Simulation summary

Calculations on RuIrGa2 in P4/mmm (on the lattice of RuNiGa2) with DFT (LDA) yield a density of states at the Fermi level of 0.430 states/eV per atom and a mean Fermi velocity of 5.180 10⁵ m/s.